Calculated properties

| Formula | Symmetry | Method | Result |
|---|---|---|---|
| CrVSe4 | P-6m2 | r²SCAN+rVV10 | gap slope with pressure -44.0 meV/GPa; calculated gap slope with log volume 1.42 eV; log moment slope with log volume 0.52; hydrostatic bulk modulus 32.2 GPa |
| AgCu2Zn2 | C2/m | r²SCAN | width of hyperbolic range 0.00 eV; mean interband ε2 from 800 to 2500 nm 19 |
| C17H16N4 | Pc | r²SCAN+rVV10 | bulk over shear modulus 2.17; longitudinal sound speed 3.81 km/s; transverse sound speed 2.04 km/s; mean sound speed 2.27 km/s; Debye temperature 322 K; minimum lattice thermal conductivity 0.99 W/(m K) |
| Nb4Pt5Sn5 | I-4 | r²SCAN shifted to the HSE06 gap | refractive index at 589 nm (across c) 6.15; refractive index at 589 nm (along c) 6.07 |
| Mg3Cu2Al | Fd-3m | r²SCAN | states at the Fermi level 0.24 per eV per atom |
| Co2SnTi2 | R-3m | r²SCAN | resistivity times mean free path along worst axis 17.3 ×10⁻¹⁶ Ω m²; spin polarisation of current 3 % |
| FrSb(PO4)2 | P-3 | r²SCAN | electrons per atom (filled shells, Sb 5s) 0.7; band centre from the valence band top (filled shells, Sb 5s) -10.14 eV; electrons per atom (filled shells, Sb 5p) 1.1; band centre from the valence band top (filled shells, Sb 5p) -6.88 eV; electrons per atom (filled shells, P 3p) 1.1; band centre from the valence band top (filled shells, P 3p) -5.08 eV |
| CoTa2O6 (cobalt tantalate) | P4_2/mnm | r²SCAN+U | largest spin moment within a sphere 2.62 μB; best other order less best altermagnet -3.3 meV per magnetic atom |
| Ce2Ir5B4 | Fmmm | r²SCAN | mean Bader charge (Ce) 1.57 e; mean Bader charge (Ir) -0.66 e; mean Bader charge (B) 0.04 e |
| CsH4K | P1 | HSE | calculated band gap 3.74 eV |
| Ba2O21Ta6Te2 | C2/m | r²SCAN | mean electron mass 1.00 electron masses |
| CuIn3Mg3Rh2 | P-62m | r²SCAN | reflectance (450 nm) 52 %; reflectance (550 nm) 64 %; reflectance (633 nm) 70 %; reflectance (650 nm) 71 % |
| Cr4Ni15Zn | P4/mmm | r²SCAN | nearest neighbours (Cr–Ni) 2.48 Å; nearest neighbours (Ni–Zn) 2.49 Å |
| Cu3Si2 | R-3m | r²SCAN | reflectance (450 nm) 70 %; reflectance (550 nm) 70 %; reflectance (633 nm) 67 %; reflectance (650 nm) 67 % |
| EuF6KRb2 | P2_1/c | r²SCAN shifted to the HSE06 gap | refractive index at long wavelengths 1.38; electronic permittivity 1.90; refractive index at 589 nm 1.38; birefringence at long wavelengths 0.002; birefringence at 589 nm 0.002; Abbe number 130 |
| AlB2Mn5Nb2 | P4/mbm | r²SCAN | nearest neighbours (Mn–B) 2.14 Å; nearest neighbours (Nb–B) 2.51 Å; nearest neighbours (Mn–Al) 2.55 Å |